[transition-state theory on rev-vdW-DF2//r2SCAN+rVV10] clean Si(001)-2×1, strained by −1.5% in its plane, reaction SiH2Cl2(g) → SiHCl2* + H* (dissociative adsorption) at the two atoms of one dimer (bare Si and bare Si), 2.29 nm² cell (remark: r2SCAN+rVV10 missed its lab check on barriers): log10 of the rate of crossing the barrier in s⁻¹ (from the gas at 1 Torr, per free site, 400 °C) = 1.8, log10 of the rate of crossing the barrier in s⁻¹ (from the gas at 1 Torr, per free site, 600 °C) = 1.7, log10 of the rate of crossing the barrier in s⁻¹ (from the gas at 1 Torr, per free site, 800 °C) = 1.7, log10 of the rate of crossing the barrier in s⁻¹ (from the gas at 1 Torr, per free site, 1000 °C) = 1.8, log10 of the rate constant of crossing the barrier in s⁻¹ (from the adsorbed state, 400 °C) = 9.5, log10 of the rate constant of crossing the barrier in s⁻¹ (from the adsorbed state, 600 °C) = 10.0
[transition-state theory on HSE06-D3(BJ)//r2SCAN+rVV10] bare α-quartz SiO2(0001), closed by siloxane bridges, etch step (*O)4Si + H2O(g) → (*O)3Si(OH) + *OH (H2O breaking the Si-O back bond), 1.44 nm² cell (remark: r2SCAN+rVV10 missed its lab check on barriers; a higher saddle may lie on the way): log10 of the rate of crossing the barrier in s⁻¹ (from the gas at 1 Torr, per free site, 25 °C) = -38.7, log10 of the rate of crossing the barrier in s⁻¹ (from the gas at 1 Torr, per free site, 250 °C) = -21.5, log10 of the rate of crossing the barrier in s⁻¹ (from the gas at 1 Torr, per free site, 600 °C) = -12.3, log10 of the rate constant of crossing the barrier in s⁻¹ (from the adsorbed state, 25 °C) = -32.9, log10 of the rate constant of crossing the barrier in s⁻¹ (from the adsorbed state, 250 °C) = -14.9